With Eliashberg theory (on r2SCAN's linear response, with PBEsol's spin-orbit correction), we obtain for Sc5SbTe4 in R-3m (spin-orbit: if heavy) an isotropic Migdal–Eliashberg critical temperature of 0.0 K, an anisotropic Eliashberg T_c (r2SCAN, with any spin-orbit correction) of 0.0 K, an electron-phonon coupling parameter λ_el-ph of 0.29, a r2SCAN logarithmically averaged phonon energy ħω_log, with the spin-orbit coupling correction if any of 15.6 meV, a Sommerfeld coefficient γ (r2SCAN, SOC-corrected where applicable) of 18.14 mJ/(mol K²) and a product λ⟨ω²⟩ of EPC constant and mean square phonon frequency in r2SCAN, with any SOC correction of 100 meV². Calculations on MgZn2-type KNa2 with isotropic Eliashberg theory in r2SCAN yield an isotropic Migdal–Eliashberg critical temperature of 0.0 K. With isotropic Eliashberg theory in r2SCAN, we obtain for Sc3AsS2 in P-3m1 (spin-orbit: if heavy) an isotropic Migdal–Eliashberg critical temperature of 1.5 K. With isotropic Eliashberg theory in r2SCAN, we obtain for Zr2TaC3 in I4/mmm an isotropic Migdal–Eliashberg critical temperature of 2.3 K.